First-principles data

optB88-vdW//r²SCAN+rVV10 run on Ru(0001) (clean surface), reaction Ru(EtCp)(dmpd) → C14H19Ru* + H* (by C-H scission; Ru(EtCp)(dmpd) = (2,4-dimethylpentadienyl)(ethylcyclopentadienyl)ruthenium) at a full inhibitor layer of (dimethylamino)trimethylsilane (bound by SiMe3(NMe2) → SiC5H14N* + ½ H2; 1.9 per nm²), less one molecule per cell,, supercell area of 1.57 nm² (remark: not checked against measurements) finished: reaction energy to the adsorbed products, relative to the separated reactants = -1.97 eV
optB88-vdW//r²SCAN+rVV10 run on (2×1)-O/Mo(110) with 1/2 ML of O at 3-fold sites, reaction BuSH → SBu* + H* (by S-H scission, on the surface's metal atoms; BuSH = butanethiol), supercell area of 1.12 nm² (remark: not checked against measurements) finished: adsorbed-product state energy with respect to the isolated reactants (with annealing of the surface) = -2.23 eV
optB88-vdW//rev-vdW-DF2 run on dissociation of adsorbed AlH₃(N(CH₃)₃) into adsorbed AlH₃ and adsorbed N(CH₃)₃ on Rh(111) (remark: this method puts whole depositions too far uphill) finished: reaction energy for separately adsorbed reactants and products = 0.28 eV
rev-vdW-DF2//r²SCAN+rVV10 run on (2×1)-reconstructed Si(100) carrying one F on every dimer atom, etch step (*Si)GeF3 + F(g) → *Si• + GeF4(g) (F• breaking the last Ge-Si back bond, from the Ge side; once the site has reacted with 2 F2; Ge in place of the reacting Si atom), cell area 1.18 nm² (remark: not checked against measurements) finished: energy of reaction between the separated reactants and the separated products = -2.98 eV
r²SCAN+rVV10 run on clean TiN(100), etch step HF(g) → F (on 1 Ti) + H (on 1 N) (HF splitting its H-F bond, starting over Ti and N), cell area 1.16 nm² (remark: not checked against measurements) finished: energy of reaction, separated reactants to product = -1.30 eV
HSE06-D3(BJ)//r²SCAN+rVV10 run on amorphous SiO2 with 4.1 OH per nm², reaction [C2H3O2]* + CoCp2 → C5H5* + [C2H3O2]Co(C5H5) (CoCp2 = bis(cyclopentadienyl)cobalt) at a full inhibitor layer of acetic acid (bound by AcOH + OH* → C2H3O2* + H2O; 3.4 per nm²), less one molecule per cell,, 1.45 nm² cell (remark: not checked against measurements; one patch of a glass that a learned potential made; the slab has a lower form) finished: E(separated products) − E(separated reactants) = 1.34 eV
r²SCAN+rVV10//rev-vdW-DF2 run on on Co(0001), the step Co(CH₃N(CH₃)CH₂CHN(CH₃)CH₃)(a) → Co(a) + CH₃N(CH₃)CH₂CHN(CH₃)CH₃(a) (remark: this method puts whole depositions too far uphill) finished: reaction energy for separately adsorbed reactants and products = 0.07 eV
r²SCAN+rVV10//rev-vdW-DF2 run on the reaction Ir(Cp)* + O* → Ir(cyclo[CCHCHCHCH])* + OH* on Ir(211) (remark: this method puts whole depositions too far uphill) finished: reaction energy for separately adsorbed reactants and products = 0.00 eV